FrNiGaF6 (Imma)
functional: r²SCAN+U
E(VB) − E(VB−1) in the spin channel of the valence-band maximum: 0.09 eV

orthorhombic Ag1 Au1 F7 (Pnma)
functional: DFT (r2SCAN)
E(VB) − E(VB−1) in the spin channel of the valence-band maximum: 0.00 eV

monoclinic Ca2 I1 O6 Os1 (C2/m)
functional: DFT (r2SCAN)
E(VB) − E(VB−1) in the spin channel of the valence-band maximum: 0.76 eV

monoclinic Cd1 O6 Pb2 Pu1 (C2/m)
functional: DFT (r2SCAN)
E(VB) − E(VB−1) in the spin channel of the valence-band maximum: 0.37 eV

orthorhombic F6 K1 Ni1 Rh1 (Imma)
functional: r²SCAN+U
E(VB) − E(VB−1) in the spin channel of the valence-band maximum: 0.05 eV

trigonal Cl9 Hg1 Mn2 Rb3 (P-3m1)
functional: r²SCAN+U+rVV10
E(VB) − E(VB−1) in the spin channel of the valence-band maximum: 0.00 eV

rhombohedral Ba3 Ir1 Na1 O6 (R-3c)
functional: DFT (r2SCAN)
E(VB) − E(VB−1) in the spin channel of the valence-band maximum: 0.00 eV

rhombohedral Mn3 Pt1 S8 (R-3m)
functional: r²SCAN+rVV10
E(VB) − E(VB−1) in the spin channel of the valence-band maximum: 0.00 eV

orthorhombic manganese(III) metaphosphate (P212121)
functional: r²SCAN+U
E(VB) − E(VB−1) in the spin channel of the valence-band maximum: 0.00 eV

AgFeF5 (C2/c)
functional: r²SCAN+U
E(VB) − E(VB−1) in the spin channel of the valence-band maximum: 0.37 eV

monoclinic Cd1 Cl5 Cs1 Mn1 (C2/c)
functional: r²SCAN+U+rVV10
E(VB) − E(VB−1) in the spin channel of the valence-band maximum: 0.01 eV

Sr2AgPbCl8 (P-1)
functional: r²SCAN+rVV10
E(VB) − E(VB−1) in the spin channel of the valence-band maximum: 0.36 eV